Simulation summary

- VMoN2 (P-6m2): optB88-vdW electronic DOS in a window of about ±0.2 eV centered on the Fermi energy 0.532 states/eV per atom